Calculated properties

[r2SCAN+rVV10] borophosphosilicate glass with three B and two P to 14 Si (modelled as Si28B6P4O75), reaction Si-O + NH3 → Si-NH2 + H-O of one molecule with one Si-O bond, at one 1.61 Å bond picked as typical, with the attacked Si bonded to 4 O, and the leaving O to 2 Si at an angle of 150° to the bond (remark: this method missed its lab check on reaction energies; the glass is a bond-switching model): overall reaction energy from the free gas molecule and guest-free glass to the product (negative if downhill) = 0.87 eV
[ωB97M-V//r2SCAN+rVV10] amorphous HfO2 with 6.7 OH/nm², reaction [C6H6N]* + HfCl4 → Cl* + [C6H6N]HfCl3 at a full inhibitor layer of aniline (bound by aniline + OH* → C6H6N* + H2O; 4.2 per nm²), supercell area of 1.19 nm² (remark: not checked against measurements; one patch of a glass that a learned potential made): E(adsorbed products) − E(separated reactants) = -1.05 eV, ΔEr for non-interacting reactants going to non-interacting products = 0.04 eV
[r2SCAN+rVV10//rev-vdW-DF2] Ti(CH3)2Cl2(ads) → Ti(CH3)Cl2(ads) + CH3(ads) on γ-TiAl(110) with Al termination (remark: this method puts whole depositions too far uphill; the energy of spin polarization is rev-vdW-DF2's; the slab's lower magnetic state isn't used): reaction energy with each species adsorbed separately = 0.50 eV
[rev-vdW-DF2//r2SCAN+rVV10] amorphous SiO2 with 4.1 OH/nm², reaction O-H* + Ru(acac)2(CO)2 → O-Ru(acac)(CO)2* + Hacac (Ru(acac)2(CO)2 = bis(acetylacetonato)dicarbonylruthenium) at a full inhibitor layer of (dimethylamino)trimethylsilane (bound by SiMe3(NMe2) + H* → SiC3H9* + C2H7N; 2.8 per nm²), less one molecule per cell,, supercell area of 1.45 nm² (remark: not checked against measurements; one patch of a glass that a learned potential made; the slab has a lower form): E(adsorbed products) − E(separated reactants) = 0.23 eV, ΔEr for non-interacting reactants going to non-interacting products = 0.92 eV
[rev-vdW-DF2] dissociation of adsorbed CH2OH into adsorbed CHOH and H on Ru(0001) (remark: not checked against measurements): reaction energy with each species adsorbed separately = -0.25 eV
[r2SCAN+rVV10//rev-vdW-DF2] surface reaction Al(CH3)2(ads) + TiI4(ads) → Al(CH3)2I(ads) + TiI3(ads) on Al-terminated Al3Ti(110) (remark: this method puts whole depositions too far uphill; may include the slab's own magnetism; an adsorbate has partly split): reaction energy with each species adsorbed separately = 0.05 eV
[optB88-vdW//rev-vdW-DF2] reaction chain-C6* → 2 CCC* on Si-terminated MnP-type RhSi(011) (axes b < a < c), chain-C6: a chain of bare carbon atoms (remark: not checked against measurements): reaction energy with each species adsorbed separately = 0.98 eV
[r2SCAN+rVV10//rev-vdW-DF2] the reaction CN* → C* + N* on Ni-terminated δ-Ni2Si(100) (axes b < a < c) (remark: not checked against measurements): reaction energy with each species adsorbed separately = 1.34 eV